r2SCAN shifted to the HSE06 gap predicts that rhombohedral K4O8ScY3 [R-3m] has an ordinary refractive index at 589 nm of 1.86 and a refractive index n_c at 589 nm of 1.79.
r2SCAN shifted to the HSE06 gap gives orthorhombic strontium lutetium oxide [Pnma] an index of refraction along a at a wavelength of 589 nm of 1.94, a refractive index at 589 nm for light polarized along b of 1.98 and a refractive index n_c at 589 nm of 1.96.
r2SCAN+U shifted to the HSE06 gap predicts that rhombohedral HgI6K2U [R3] has an ordinary refractive index at 589 nm of 2.08 and a refractive index n_c at 589 nm of 2.10.
r2SCAN+rVV10 shifted to the HSE06 gap predicts that monoclinic C7H6N4S3 [P21] has a real part of the refractive index at 589 nm with the electric field 18° off the a axis of 1.53, a refractive index at 589 nm for light polarized along b of 2.45 and a refractive index n for 589 nm light polarised at 16° to the c axis of 2.88.